{"compound": "NaGdCu6O8", "space_group": "Pm-3, #200", "method": "r2SCAN+U", "incompressibility [GPa]": 161}
{"compound": "SmFe2Ge2", "space_group": "I4/mmm", "method": "r2SCAN", "incompressibility [GPa]": 111}
{"compound": "Zn2NiTa2O8", "space_group": "C2/c", "method": "r2SCAN+U", "incompressibility [GPa]": 156}
{"compound": "Lu3SbO7", "space_group": "Cmcm, #63", "method": "r2SCAN", "incompressibility [GPa]": 175}
{"compound": "Zr5Ge3", "space_group": "P6_3/mcm, #193", "method": "r2SCAN+rVV10", "incompressibility [GPa]": 131}
{"compound": "ZrNi2Be3", "space_group": "P6/mmm, #191", "method": "r2SCAN+rVV10", "incompressibility [GPa]": 165}
{"compound": "Ac2GeO5", "space_group": "Pnma, #62", "method": "r2SCAN", "incompressibility [GPa]": 132}
{"compound": "NbSi", "space_group": "Pnma, #62", "method": "r2SCAN", "incompressibility [GPa]": 198}